Computed values

hybrid DFT (HSE06) gives interstitial O near the interface of Al2O3 on GaN(0001) (2.2 Å into the GaN from interface 1, the Ga face, (0001), of GaN against Al2O3, bonded to 4 Ga at charge +2, bonded to 3 Ga at charge -2) (remark: one site in one model; one charge is only metastable; this method missed its lab check) a defect transition level (0/-1) above E<sub>V</sub> of GaN of 3.39 eV, a (0/-1) charge transition level below the CBM of GaN of -0.18 eV, a trap energy E<sub>T</sub> − E<sub>V</sub> for the 0/-1 transition, with respect to the a-Al<sub>2</sub>O<sub>3</sub> valence band of 3.79 eV and an E<sub>CBM</sub>(a-Al<sub>2</sub>O<sub>3</sub>) − ε(0/-1) of 1.64 eV.